DFT results

compound, symmetry, system, theory, remark, result
zinc-blende AlAs, F-43m, O on As's site next to a vacancy of As, HSE06 hybrid DFT, the host may rearrange around O_As–v_As(0); O_As–v_As can rearrange into a lower defect, net spin moment (charge 0) 0 μB
HfO2, Pca21, Zr substituting for Hf (ZrHf), HSE06 hybrid DFT, -, net spin moment (charge 0) 0 μB; net spin moment (charge -1) 1 μB